Simulation summary

HSE06 run on (11-20) CuGaSTe surface (#160), 7.9 Å film finished: ionisation energy = 5.47 eV
rev-vdW-DF2 run on GST124 (#160) finished: computed largest energy gap near the Fermi level = 0.220 eV, computed E_gap (HOMO-LUMO) = 0.220 eV
PBE+D3(BJ) run on (1 1 1) cuprite-type silver oxide surface, 10.9 Å film finished: electron affinity χ = 4.56 eV
r2SCAN run on NaCl-type tin arsenide, P_As center, 1 in 16 finished: electronic density of states near the Fermi level (within about 0.4 eV) = 0.334 states/eV per atom
r2SCAN run on (11-20) Al2NP surface (#160), 10.3 Å film finished: ionisation energy = 5.08 eV
RPBE run on scandium indium aluminum nitride (Sc3InAlN5) (#107), (1 1 0) facet, 4.4 Å film (remark: doubtful: it includes the strain energy of another functional's geometry) finished: surface energy = 0.74 J/m^2
PBEsol run on YTaO4 (P21), (100) surface, 5.1 Å film finished: computed energy gap = 2.96 eV [measured: bulk YTaO4 (phase not stated): optical gap 5.0 eV (luminescence excitation spectrum)]
WC run on (1 1 1) intermetallic PtCu3 surface (#221), 10.8 Å film (remark: doubtful: it includes the strain energy of another functional's geometry) finished: surface energy = 1.79 J/m^2
PBE+rVV10L run on yttrium scandium indium nitride (YScInN3) (#44), (1 0 0) facet, 8.4 Å film (remark: doubtful: it includes the strain energy of another functional's geometry) finished: surface energy = 2.37 J/m^2
LDA run on Mo4S2Se3Te3 (#156), Va_S^0 center (site 2 of 2), 36-atom cell, from the pure elements (remark: doubtful: it includes the strain energy of another functional's geometry) finished: formation energy = 3.81 eV
LDA run on Hg2PI (#160), 2D sheet, 3 layers (remark: doubtful) finished: WF = 4.00 eV
PW91 run on barium lanthanum aluminum silicide (BaLaAl2Si2) (#191), Ba_La^0 center, 36-atom cell, from the pure elements (remark: doubtful: it includes the strain energy of another functional's geometry) finished: formation energy = 1.01 eV